Calculated properties

We ran PBEsol on HSE06 geometries on a boron-on-nitrogen antisite (B(N)) in BN (F-43m) (charge +3, spin 1/2, about C1 symmetry, nucleus: B with 2 N at 1.58 to 1.70 Å and 3 B at 1.67 to 1.87 Å, part of the defect and with the most spin) (remark: this charge is never the stable one) and found that its isotropic component of the boron-11 hyperfine interaction is 26.4 MHz, its A_dip(¹¹B) (A∥ = A_iso + 2A_dip) is 29.5 MHz, its boron-11 quadrupole coupling constant (QCC) is 2.13 MHz and its ∫(ρ↑ − ρ↓) dV over the atom's Voronoi cell is 0.302 electrons.